Computed values

crystal  symmetry  functional  result
ZnRh2O4 (zinc rhodium oxide)  Fd-3m  Boltzmann equation in r2SCAN  coherence fraction κC/(κP + κC) at 300 K from r2SCAN BTE calculations 0.79 %; r2SCAN Boltzmann-transport lattice thermal conductivity anisotropy (highest/lowest direction) at 300 K 1.00; worst-direction phonon thermal conductivity kph at 300 K (Boltzmann transport, r2SCAN) 52.39 W/mK; mean phonon Γ/ω at 300 K (r2SCAN BTE) 0.34 %; Tr(κL)/3 (r2SCAN, T = 300 K) 52.4 W/mK
sulvanite Cu3NbSe4  P-43m  hybrid DFT (HSE06)  formation energy from the elements -0.67 eV/atom
V2Te2O9  Fdd2  hybrid DFT (HSE06)  formation energy from the elements -1.69 eV/atom
Gd2ICl5  Pm  Boltzmann equation in the hybrid HSE06+D3  fractional contribution of the wave-like channel to κph at T = 300 K (BTE, HSE06 force constants) 13.58 %; mean ratio of phonon linewidth to phonon frequency at 300 K from the Boltzmann equation with HSE06 force constants 3.63 %